DFT results

Formula, System, Theory, Remark, Result
gas-phase abstraction Ir(EtCp)(chd) + CH3 → Ir(cyclo[C(CHCH3)CHCHCHCH])(chd) + CH4, "chd: 1,3-cyclohexadiene", PBE0-D3(BJ)//ωB97X-D3(BJ), the same calculation in ωB97M-V missed its lab check on activation energies, "activation enthalpy at 298 K (from separated reactants, doublet path) 22.6 kJ/mol"
gas-phase reaction CH3N(CH3)CHO → HN(CH3)2 + CO, -, CCSD(T)//PBE0-D3(BJ), the same calculation in ωB97M-V missed its lab check on main-group barriers, activation enthalpy at 298 K (one step) 331.9 kJ/mol